crystal & space group & system & method & remark & E_form [eV/atom] \\
\hline
SnSSe & C2, No. 5 & C2 order & MS2 & doubtful: it includes the strain energy of another functional's geometry & -0.36 \\